Computed values

Within HSE06, an As dangling bond (backed by one As, one Ga and one In) with added OH near the interface of Al2O3 on As-terminated In0.5Ga0.5As(001) (0.9 Å below the upper Al₂O₃/As-terminated In₀.₅Ga₀.₅As(001) interface (interface 1), in the In₀.₅Ga₀.₅As) (remark: one site in one model; the passivant doesn't stay bonded at the defect; the defect moves or rebonds away from this site) is found to have a total spin magnetic moment (q = -1) of 1 Bohr magnetons and a Hirshfeld spin population of the most spin-polarized atom, As, charge state -1 of 0.55 Bohr magnetons.

the reaction 3 RhCl(PF3)2(g) + 11 SiH2I2(g) → Rh3Si4(s) + 11/2 SiI4(g) + 6 PF3(g) + 3/2 SiCl2(g) + 11 H2(g) was studied in ωB97M-V with measured sublimation enthalpies and rev-vdW-DF2's formation energy of the solid (remark: this method missed its lab check), where its ΔH_rxn(298 K) equals -7.29 eV.

Within transition-state theory on ωB97M-V//r2SCAN+rVV10, the ligand transfer F* + SiCl4 → Cl* + SiFCl3, which hands Cl to a top Al atom (originally bonded to 3 O and 3 F; already with 1 Cl in place of as many F) on F-terminated α-Al₂O₃(0001) (15.3 F/nm²) (1.37 nm² surface cell) (remark: r2SCAN+rVV10 missed its lab check on barriers; a higher saddle may lie on the way; a surface atom is also pulled from its site) is found to have a log10 of the rate in s⁻¹ at which a free site reacts over the barrier with the gas at 1 Torr, 150 °C of -28.0, a log10 of the rate in s⁻¹ at which a free site reacts over the barrier with the gas at 1 Torr, 250 °C of -22.1, a log10 of the rate in s⁻¹ at which a free site reacts over the barrier with the gas at 1 Torr, 350 °C of -18.2, a base-10 logarithm of the forward rate constant in s⁻¹ at 150 °C, with the adsorbed state as the initial state of -20.7, a base-10 logarithm of the forward rate constant in s⁻¹ at 250 °C, with the adsorbed state as the initial state of -14.2 and a base-10 logarithm of the forward rate constant in s⁻¹ at 350 °C, with the adsorbed state as the initial state of -9.8.

The reaction RuCpEt(CO)2 → C9H9O2Ru* + H* (by C-H scission; RuCpEt(CO)2 = dicarbonyl(cyclopentadienyl)(ethyl)ruthenium) on bare Pt(111) (1.07 nm² cell) was studied in r2SCAN+rVV10 (remark: this method missed its lab check on barriers; its electronic state is in doubt), where its transition-state energy relative to the adsorbed state equals 0.62 eV and its ΔE_TS (vs. separated reactants) equals -2.08 eV.

An O atom (bonded to 1 In, 1 Ga and 2 Zn; 3.90 Å from the defect) at an O vacancy (charge 0; the missing O was bonded to 1 In, 2 Ga and 1 Zn; nearest metals Ga at 1.6 Å, Ga at 1.7 Å, Zn at 1.8 Å, In at 2.8 Å and Ga at 3.2 Å) in amorphous multicomponent oxide with In, Ga and Zn cations in a mole ratio of 1:3:6 was studied in r2SCAN (remark: not checked against measurements; a learned potential made the glass; with the core hole its sign may differ), where its O 1s binding energy shift in the initial-state approximation, relative to the O mean in the pristine film equals 0.39 eV and its O 1s BE shift (initial state only, same atom, defective minus pristine) equals -0.07 eV.

Within ωB97X-D3(BJ), gaseous CoF4 (name: cobalt tetrafluoride) is found to have a distance from central Co to ligand F of 1.717 Å, a F-Co-F bond angle (min.) of 109 deg and a ∠(F–Co–F)_max of 110 deg.

Within HSE06 on r2SCAN+rVV10 geometries, CaTiO₃ perovskite containing 1 calcium vacancy and 1 oxygen vacancy per 8 formula units (most favorable arrangement found, no external stress) (remark: not checked against measurements) is found to have an energy relative to 0.875 perovskite CaTiO3 + 0.125 rutile TiO2 of 256.6 meV per formula unit.

Within transition-state theory on ωB97M-V//r2SCAN+rVV10, the reaction AlCl3(g) + H* → AlCl2* + HCl(g) (exchange with a surface group; the molecule's Cl atom bonds to the surface group's H atom, and the rest of the molecule stays on the surface) at a surface Al atom on AlN (0001) face covered with adsorbed hydrogen (θ(H) = 3/4, in-plane cell area 1.00 nm²) (remark: not checked against measurements; a higher saddle may lie on the way; a lower path may exist; the barrier may be largely the molecule's release from another site) is found to have a decadic logarithm of the rate per available site in 1/s, from the gas phase over the barrier, at 1 Torr and 1100 °C of 1.1, a decadic logarithm of the rate per available site in 1/s, from the gas phase over the barrier, at 1 Torr and 1350 °C of 1.3, a decadic logarithm of the rate per available site in 1/s, from the gas phase over the barrier, at 1 Torr and 1600 °C of 1.5, a base-10 logarithm of the rate constant (s⁻¹) at 1100 °C, with the adsorbed state as the initial state of 2.3, a base-10 logarithm of the rate constant (s⁻¹) at 1350 °C, with the adsorbed state as the initial state of 4.1 and a base-10 logarithm of the rate constant (s⁻¹) at 1600 °C, with the adsorbed state as the initial state of 5.4.

the reaction Si2H6* → 2 SiH3* on Mo(110) precovered with 3.6 Br per nm² (1.12 nm² cell) was studied in harmonic transition-state theory on optB88-vdW//rev-vdW-DF2 (remark: the same calculation in rev-vdW-DF2 missed its lab check on clean surfaces' barriers; an adsorbed state may be short-lived; only an estimate, as no saddle converged; further bonds break past the saddle), where its log10 of the reverse rate constant in s⁻¹ at 300 °C, per site at unit coverages equals -4.8.

Within r2SCAN+rVV10, the etch step (*Ge)2(*SiH)SiH + H2O2(g) → (*Ge)(*SiH)SiH(OH) + *Ge(OH) (H2O2 breaking the Si-Ge back bond; Ge in place of two of the site's Si neighbours) on Si(100)-(2×1):H with one H on each dimer atom (1.18 nm² surface cell) is found to have a d_Si-O (new bond, product) of 1.64 Å and a d_Ge-O (new bond, product) of 1.83 Å.

gaseous ZrI2 (name: zirconium diiodide) was studied in CCSD(T)//ωB97X-D3(BJ) (remark: not checked against measurements; probably a little low, as the bonds to iodine come out too short), where its VEA equals 1.58 eV.

An O atom (neighbours Ga at 1.90 Å (which has 4 O), Zn at 1.96 Å (5 O), In at 2.07 Å (4 O); 2.66 Å from the defect) at an O vacancy (charge 0; the missing O was bonded to 4 In; nearest metals In at 2.0 Å, In at 2.1 Å, In at 2.5 Å, In at 2.5 Å and Ga at 3.5 Å) in amorphous InGaZnO₄ with a low mass density of 5.53 g cm⁻³ was studied in r2SCAN (remark: such values missed their lab check; a learned potential made the glass), where its ¹⁷O quadrupole coupling constant (C_Q) equals 4.14 MHz and its η (EFG) equals 0.52.